First-principles data

When an O atom (bonded to 3 Ga; 3.67 Å from the defect) at interstitial H (charge +1; as a hydroxyl; nearest metals Ga at 2.4 Å, In at 2.6 Å, Ga at 2.7 Å, Ga at 2.9 Å and Ga at 3.0 Å) in a-In-Ga-O (cation ratio In:Ga = 1:5) is calculated with HSE06 on r²SCAN geometries (remark: such values missed their lab check; a learned potential made the glass), the ¹⁷O quadrupole coupling constant (C_Q) is 4.44 MHz. We ran LAK on r²SCAN geometries on an O atom (bonded to 1 In and 3 Zn; 3.03 Å from the defect) at an O vacancy (charge +2; the missing O was bonded to 2 In and 2 Zn; nearest metals In at 2.4 Å, In at 2.4 Å, Zn at 2.5 Å, Zn at 2.5 Å and Zn at 2.8 Å) in amorphous In-Zn oxide (In:Zn = 1:2) (remark: such values missed their lab check; a learned potential made the glass; includes a lasting rearrangement of the glass) and found that its ¹⁷O quadrupole coupling constant (C_Q) is 1.26 MHz. We ran r²SCAN on an O atom (bonded to 1 In, 1 Ga and 1 Zn; 3.36 Å from the defect) at an O vacancy (charge +2; the missing O was bonded to 2 Ga and 1 Zn; nearest metals Ga at 1.6 Å, Ga at 2.0 Å, Zn at 2.4 Å, Ga at 3.3 Å and Zn at 3.3 Å) in amorphous In-Ga-Zn oxide (In:Ga:Zn = 1:3:6) (remark: such values missed their lab check; a learned potential made the glass; includes a lasting rearrangement of the glass) and found that its ¹⁷O quadrupole coupling constant (C_Q) is 4.05 MHz and its EFG tensor asymmetry is 0.17. We ran r²SCAN on an O atom (bonded to 4 In; 2.78 Å from the defect) at an O vacancy holding one H (charge +1; as H on metal; the missing O was bonded to 4 In; nearest metals In at 2.0 Å, In at 2.4 Å, In at 2.5 Å, In at 2.7 Å and Zn at 3.1 Å) in amorphous In-Zn oxide (In:Zn = 5:1) (remark: such values missed their lab check; a learned potential made the glass) and found that its ¹⁷O quadrupole coupling constant (C_Q) is 2.51 MHz and its EFG tensor asymmetry is 0.05. When an O atom (bonded to 3 In and 1 Zn; 2.70 Å from the defect) at an O vacancy holding one H (charge -1; as H on metal; the missing O was bonded to 2 In, 1 Ga and 1 Zn; nearest metals Zn at 2.0 Å, Ga at 2.1 Å, In at 2.3 Å, In at 2.5 Å and In at 3.2 Å) in amorphous oxide with a metal composition of In:Ga:Zn = 3:1:1 is calculated with LAK on r²SCAN geometries (remark: such values missed their lab check; a learned potential made the glass; it may ionize in a larger cell; metals trap two of the electrons, and in HSE06 such forms are almost never as stable as charge +1), the ¹⁷O quadrupole coupling constant (C_Q) is -2.43 MHz. When an O atom (bonded to 2 Ga and 1 Zn; 3.00 Å from the defect) at an O vacancy holding one H (charge +1; as H on metal; the missing O was bonded to 3 Ga; nearest metals Ga at 1.8 Å, Ga at 2.1 Å, Ga at 2.9 Å, Ga at 3.1 Å and Ga at 3.7 Å) in a-Ga-Zn-O (cation ratio Ga:Zn = 5:1) is calculated with HSE06 on r²SCAN geometries (remark: such values missed their lab check; a learned potential made the glass; includes a lasting rearrangement of the glass), the ¹⁷O quadrupole coupling constant (C_Q) is 5.92 MHz. We ran r²SCAN with semicore states on an O atom (bonded to 1 In and 2 Ga at 1.83 to 2.15 Å) (the lower in coupling of 2 such) in a-In-Ga-O (cation ratio In:Ga = 2:1) (no defects, quench #7) (remark: such values missed their lab check; a learned potential made the glass) and found that its ¹⁷O quadrupole coupling constant (C_Q) is -3.60 MHz. When an O atom (bonded to 4 Zn at 1.92 to 2.01 Å) in a-In-Zn-O (cation ratio In:Zn = 1:5) (no defects, quench #5) is calculated with LAK on r²SCAN geometries (remark: such values missed their lab check; a learned potential made the glass), the ¹⁷O quadrupole coupling constant (C_Q) is 1.91 MHz. We ran HSE06 on r²SCAN geometries on an O atom (bonded to 3 In and 1 Zn; 2.94 Å from the defect) at an O vacancy with one H 2.0 Å away (charge -1; as H on metal; the missing O was bonded to 3 In and 1 Ga; the metals nearest to the vacant site are Ga at 1.8 Å, In at 1.8 Å, In at 2.2 Å, In at 2.4 Å and Ga at 3.8 Å) in amorphous oxide with a metal composition of In:Ga:Zn = 3:2:1 (remark: such values missed their lab check; a learned potential made the glass; it may ionize in a larger cell; metals trap two of the electrons, and in HSE06 such forms are almost never as stable as charge +1) and found that its ¹⁷O quadrupole coupling constant (C_Q) is 4.05 MHz. We ran LAK on r²SCAN geometries on an O atom (bonded to 2 In, 1 Ga and 1 Zn; 2.91 Å from the defect) at an O vacancy with one H 2.2 Å away (charge -1; as H on metal; the missing O was bonded to 1 In and 2 Ga; the metals nearest to the vacant site are Ga at 1.0 Å, Ga at 1.8 Å, In at 2.7 Å, In at 3.0 Å and Zn at 3.4 Å) in amorphous In-Ga-Zn oxide (In:Ga:Zn = 2:1:1) (remark: such values missed their lab check; a learned potential made the glass; metals trap two of the electrons, and in HSE06 such forms are almost never as stable as charge +1; the sign means little, as η is near 1) and found that its ¹⁷O quadrupole coupling constant (C_Q) is -1.63 MHz. When an O atom (bonded to 2 Ga and 2 Zn; 2.50 Å from the defect) at an O vacancy holding two H (charge 0; as two H on metals; the missing O was bonded to 1 Ga and 3 Zn; nearest metals Zn at 1.7 Å, Zn at 2.0 Å, Ga at 2.3 Å, Zn at 2.9 Å and Ga at 3.2 Å) in amorphous In-Ga-Zn oxide (In:Ga:Zn = 1:3:2) is calculated with r²SCAN (remark: such values missed their lab check; a learned potential made the glass), the ¹⁷O quadrupole coupling constant (C_Q) is 2.97 MHz and the EFG tensor asymmetry is 0.71. We ran r²SCAN on an O atom (bonded to 3 Ga; 3.62 Å from the defect) at an O vacancy with one H 2.5 Å away (charge -1; as H on metal; the missing O was bonded to 3 Ga; the metals nearest to the vacant site are Ga at 1.1 Å, Ga at 1.6 Å, Ga at 2.5 Å, Ga at 3.1 Å and Ga at 3.4 Å) in amorphous Ga2O3 (a-Ga2O3) (remark: such values missed their lab check; a learned potential made the glass; metals trap two of the electrons) and found that its ¹⁷O quadrupole coupling constant (C_Q) is 5.97 MHz and its EFG tensor asymmetry is 0.03.